Computed values

PBE0-D4//rev-vdW-DF2 gives crystalline Al(C7H13N)Cl2H (C7H13N SMILES: C1CN2CCC1CC2) (molecular crystal, space group P21/c, hypothetical packing copied from the Ga analogue) (remark: the same calculation in rev-vdW-DF2 missed its lab check on differences between like compounds; melting and decomposition are ignored; this method overstates metal-organics' vapor pressures, on average over tenfold) a vapour pressure at 25 °C expressed as log₁₀(p/Pa) of -1.5, a vapour pressure at 100 °C expressed as log₁₀(p/Pa) of 1.8, a vapour pressure at 150 °C expressed as log₁₀(p/Pa) of 3.3, a vapour pressure at 200 °C expressed as log₁₀(p/Pa) of 4.5 and a solid–vapour equilibrium temperature at 1 Torr of 383 K.

ωB97M-V/SMD//B3LYP-D4 with 12 explicit outer waters predicts that [Ce(H2PO4)(OH)(H2O)6]2+ (solvent: water) (dodecahedral, singlet, ligand bound by 1 phosphoryl O, protonated at phosphoryl O ×2; ligand, in any protonation state: phosphate) has a Σq_IAO(outer H2O) of 0.73 e.

HSE06 gives an interstitial iridium atom (Ir(i)) in silicon-I (minimum-energy configuration at every charge state) (remark: the spin is unsure) a relaxation volume ΔV_rel of the +1 charge state, Fermi energy at the valence band edge of 13.6 Å3, a defect relaxation volume in charge state +1 at EF = E_CBM of 10.8 Å3, a minimum dE_f/dε over defect orientations for biaxial tensile strain in the (001) plane, q = +1, EF at the VBM of -131 meV/%, a largest (most positive) strain derivative of the formation energy among defect orientations, (001) biaxial tension, charge state +1, Fermi level at the valence band maximum of -51 meV/%, a lowest slope of formation energy vs. tensile strain among defect orientations, uniaxial stress along [110], charge +1, Fermi level at the valence band maximum of -90 meV/% and a max. dE_f/dε over orientations (uniaxial stress ∥ [110], tensile ε > 0, q = +1, EF = E_VBM) of 9 meV/%.

a collision-limit estimate on ωB97M(2)//PBE0-D3(BJ) predicts that the gas-phase reaction MoCl5(NH2) → MoCl5 + NH2 (remark: not checked against measurements) has an upper bound on log10(k∞/s⁻¹) at 200 °C of 0.4, an upper bound on log10(k∞/s⁻¹) at 300 °C of 3.5 and an upper bound on log10(k∞/s⁻¹) at 400 °C of 5.7.

ωB97X-D3(BJ) gives an intermediate of the gas-phase ligand exchange HfF4 + AlCl3 → HfClF3 + AlCl2F (singlet, with both the old and the new bonds) a d(Hf–F) for the bond broken by the reaction of 2.16 Å, a Hf-F Mayer bond order (bond broken by the reaction) of 0.39, a d(Al–Cl) for the bond broken by the reaction of 2.26 Å, an Al-Cl Mayer bond order (bond broken by the reaction) of 0.69, a r_Hf–Cl (bond formed during the reaction) of 2.55 Å and a MBO(Hf–Cl) for the bond formed during the reaction of 0.57.

r2SCAN+rVV10//rev-vdW-DF2 predicts that H2 adsorbed on the (110) face of molybdenum already covered with 2.3 cyclopentadienyl ligands per square nanometer (slab area 1.75 × 10⁻¹⁴ cm² per cell) (remark: the same calculation in rev-vdW-DF2 missed its lab check on clean surfaces; an adsorbed state may be short-lived) has a surface binding energy of the adsorbate, Eb (negative if bound) of -0.52 eV.

HSE06 ΔSCF on r2SCAN geometries predicts that Zn on Ga's site next to interstitial H in beta-Ga2O3 [C2/m] (charge 0, on the Ga site with 4 O at 1.84 to 1.87 Å, atom: Zn with 4 O at 1.87 to 2.05 Å, part of the defect) (remark: such values missed their lab check, which had only other elements) has a Zn 2p core-level binding energy shift relative to substitutional Zn on the Ga site in charge state -1 of 0.82 eV.

DD-PBE0 on HSE06 geometries predicts that antisite aluminum on the nitrogen sublattice (AlN) in 2H-aluminum nitride (charge +1, spin 3/2, about C3v symmetry, nucleus: Al with 4 N at 1.87 to 1.90 Å, 4.91 Å from the atom with the most spin, mean of 6 alike) has a N↑ − N↓ in the atom's Voronoi cell of 0.007 electrons.

LAK on r2SCAN geometries gives a Ga atom (neighbours O at 1.86, 1.94, 2.02 and 2.07 Å; H at 1.61 Å; nearest metal Ga at 2.76 Å; 1.61 Å from the defect) at interstitial H (charge -1; as H on metal; nearest metals Ga at 1.6 Å, Zn at 1.7 Å, Ga at 3.1 Å, Ga at 3.1 Å and Ga at 3.1 Å) in amorphous InGaZnO4 of low density (5.53 g/cm³) (remark: such values missed their lab check; a learned potential made the glass; usually not the lowest form at this charge) a C_Q(⁷¹Ga) of -17.4 MHz and a quadrupole asymmetry parameter η of 0.69.

r2SCAN (VASP) predicts that germanium on a phosphorus site at a coherent twin boundary (CTB) on (111) in indium phosphide [F-43m] (rotational twin, defect charge q = -1) (remark: not checked against measurements; uncertain by about 0.005 eV from the potential step across the fault) has a dopant segregation energy at the site closest to the fault plane, taken from the side of the polar fault with the lower dopant energy, negative values meaning segregation is favored of 0.020 eV and a dopant segregation energy at the most favorable site near the fault, taken from the side of the polar fault with the lower dopant energy, negative values meaning segregation is favored of 0.008 eV.

PBE0-D3(BJ)//ωB97X-D3(BJ) gives the gas-phase dissociative electron attachment e⁻ + ZnEtI → ZnEt⁻ + I (remark: not checked against measurements) a 0 K thermochemical threshold energy of 2.72 eV.

r2SCAN gives a free-standing 0.87 nm diameter [110] nanowire of CoSi2 [Fm-3m] (18 atoms per repeat, as Co6Si12) a mean bond-length relaxation (d_relaxed − d_ideal)/d_ideal from the ideal cut of -1.1 % and a largest center-to-center distance between atoms across the nanowire of 7.7 Å.

harmonic transition-state theory on RPBE//rev-vdW-DF2 predicts that surface decomposition of SiI3N(CH3)2* to SiI2N(CH3)2* + I* on the Si termination of tetragonal-phase MoSi2(112) has a log10 of the reverse rate constant in s⁻¹ at 300 °C, per site at unit coverages of -3.7 and a log10 of the reactive sticking probability at 300 °C of -13.6.

r2SCAN+rVV10 on rescaled rev-vdW-DF2 geometries predicts that Ta_Co in CoSi(100) (Co/Si-terminated, site depth 0.9 Å) (remark: the same calculation in rev-vdW-DF2 missed its lab check on pure metals; the slab may have a lower magnetic state) has an E_seg (vs. equivalent site 4.3 Å deep, negative when this site is preferred) of -1.98 eV.

r2SCAN molecular dynamics predicts that one impact of a neutral 5 eV H atom on rearranged form of amorphous SiO2 with F (incident along the normal, on a line that passes 0.56 Å from F 1.4 Å below the top and 0.92 Å from Si 2.3 Å below the top, slab at 0 K, depths below the host's highest atom, negative above it) (remark: one trajectory, not a mean; a learned potential made the glass) has a nearest-neighbor distance dNN of the projectile at 13 fs of 1.77 Å, a nearest-neighbor distance dNN of the projectile at 15.3 fs of 2.28 Å, a nearest-neighbor distance dNN of the projectile at 22 fs of 2.16 Å, a nearest-neighbor distance dNN of the projectile at 29.2 fs of 1.43 Å, a nearest-neighbor distance dNN of the projectile at 37.5 fs of 0.93 Å and a nearest-neighbor distance dNN of the projectile at 46.2 fs of 2.67 Å.

PBEsol ΔSCF on r2SCAN+rVV10 geometries gives a C atom (bonded to H and 2 C; one of 4 alike) of intact adsorbed benzotriazole on (0001) face of ruthenium with 25% of its hcp hollows filled by oxygen in a 2×2 superstructure (0.99 nm⁻² coverage) (remark: its lab check passed, but had no case like this) a C 1s BE (vs. EF, one-point calibration to experiment) of 284.02 eV.